DFT results

1. HfMn4As2 in P42/mnm: r²SCAN (remark: doubtful) net magnetic moment μ 0.91 μ_B/atom
2. hexagonal HoH$_{3}$O$_{3}$, (0001) facet, 3.5 Å film: HSE net magnetic moment μ 0.57 μ_B/atom
3. ZrCrGe in P-62m: WC net magnetic moment μ 0.56 μ_B/atom
4. wolframite-type iron tungstate, (001) facet, 4.9 Å film: BEEF-vdW net magnetic moment μ 0.67 μ_B/atom
5. Fe2Ga2S5 in P-3m1: rVV10 (remark: not the ground state) net magnetic moment μ 0.80 μ_B/atom
6. Au1 Cs1 Te3 U1 in Cmcm, orthorhombic, (110) facet, 8.4 Å film: r²SCAN net magnetic moment μ 0.33 μ_B/atom
7. Ag1 Al1 Co2 in P-6m2, hexagonal, (11-20) facet, 4.0 Å film: r²SCAN net magnetic moment μ 0.90 μ_B/atom
8. Cr1 Mo2 N2 Nb1 in P4mm, tetragonal: GGA-PBEsol net magnetic moment μ 0.28 μ_B/atom
9. Ni4Al in Imma, (100) surface, 7.6 Å film: r²SCAN net magnetic moment μ 0.36 μ_B/atom
10. Ho1 Li1 Se2 in R-3m, rhombohedral: HSE net magnetic moment μ 1.00 μ_B/atom
11. VSn4Se10 in C2/m, sheet, 2 layers: r²SCAN+D3(BJ) (remark: doubtful: the cells may differ in a second way, such as a distortion that only some of them made, so their differences needn't come from the stated change) net magnetic moment μ 0.07 μ_B/atom
12. Ni3 Rh2, slab model of the (001) surface, about 13 Å thick ({110} on the underlying cubic axes), with Pt for the outermost Ni: HSE net magnetic moment μ 1.03 μ_B/atom